Computed values

With HSE06, we obtain for the complex formed by oxygen-site sulfur and a zinc vacancy in ZnO (charge +1, spin 1/2, about C1 symmetry, nucleus: Zn with 3 O at 1.95 to 1.96 Å and 1 S at 2.42 Å, 2.42 Å from the atom with the most spin) a ⁶⁷Zn electric quadrupole coupling e²qQ/h of 23.7 MHz, an asymmetry parameter η of 0.15, a local spin population from Voronoi analysis of 0.009 electrons, a l = 0 projected spin population in the atom's PAW sphere of -0.002 electrons, a p-orbital spin population in the atom's PAW sphere of -0.001 electrons and a d-projected spin magnetization within the atom's PAW sphere of 0.005 electrons.